Task: estimate the PET-MAD-S 1.6 (machine-learned potential) result for LiRhSSe (space group No. 160) (remark: doubtful: the cell is unstable against strain in DFT).
Answer: elastic stiffness coefficient c11 135.4 GPa, elastic stiffness coefficient c12 57.19 GPa, elastic stiffness coefficient c13 32.15 GPa, elastic stiffness coefficient c33 90.13 GPa and elastic stiffness coefficient c44 -16.45 GPa

Q: What does LDA give for Zr₃VCN (space group No. 44)?
A: The volume is 14.8 Å3/atom.

Q: What does r²SCAN give for TiSi3O8 (space group C2/m)?
A: The density is 4.277 g/cm^3, the avg. NN distance r_NN is 1.784 angstrom, the length of lattice vector a is 8.535 angstrom, the lattice constant b is 5.513 angstrom, the length of lattice vector c is 4.293 angstrom and the interaxial angle β in the conventional cell is 90.87 degrees.

Task: estimate the PET-MAD-S 1.6 (machine-learned potential) result for Cs₂RbAgF₄ (space group No. 71).
Answer: E_f -2.41 eV per atom

Task: estimate the GGA-PBEsol result for K4Cu4SeS3 (space group Imm2).
Answer: softest optical mode frequency at q = 0 (negative if unstable) 58.24 cm^-1

Q: What does EAM (force field) give for TaAg₂Cu₃ (space group No. 99) (remark: doubtful: it relaxed to a cell whose proportions differ from the given one's by over 8%)?
A: The softest optical mode frequency at q = 0 (negative if unstable) is 59.31 cm^-1.

Task: estimate the GGA-PBEsol result for Ir2CoCuAl4 (space group C222).
Answer: N(E) within ~0.2 eV of E_F 0.583 states/eV per atom, electron spin polarization in an energy window around E_F -49.74 %, Voigt–Reuss–Hill shear modulus 87.22 GPa, VRH Young's modulus 227.2 GPa, maximum spin magnetic moment on a single atom 0.983 Bohr magnetons and isotropic Poisson ratio (VRH) 0.303

Task: estimate the HSE result for ordered Si₀.₅Ge₀.₁₂₅Sn₀.₃₇₅ (space group No. 25).
Answer: volume 25.4 Å3/atom

Task: estimate the r2SCAN+D3(BJ) result for chalcopyrite CuBSe₂.
Answer: ε_s 9.8

Task: estimate the SevenNet-l3i5 (machine-learned potential) result for Sc₃Rb₂CuO₆ (space group No. 12) (remark: doubtful: the cell and its end members may not have kept one structure).
Answer: ΔE_mix vs. R-3m ScCuO₂ and R-3m ScRbO₂ 135.6 meV atom⁻¹

Task: estimate the PBEsol+D3 result for Al3As2Sb (space group P3m1) (+2% biaxial strain in the (0001) plane).
Answer: E(ε) − E(0) 8.728 meV atom⁻¹ and mean in-plane stress (negative in compression) 2.651 GPa

Task: estimate the GGA-PBEsol result for ordered Sc₀.₄In₀.₂Al₀.₄N (space group No. 166).
Answer: conduction-band effective mass 0.40 m_0